Simulation summary

Calculations on ZnSnBi2 (space group I-42d) with DFT-LDA (remark: doubtful: it includes the strain energy of another functional's geometry) yield an enthalpy of formation of 0.12 eV per atom.
Calculations on Mg3Cd2ZnTe6 (space group P3m1) with PET-OMat-S+D3(BJ) (machine-learned potential) yield an elastic constant C44 of 9.90 GPa, a Poisson's ratio from the Hill-averaged bulk and shear moduli of 0.364, a polycrystalline longitudinal sound velocity of 3.412 km s⁻¹, a v_t (polycrystal) of 1.576 km s⁻¹ and a Debye temperature derived from elastic moduli of 165.2 K.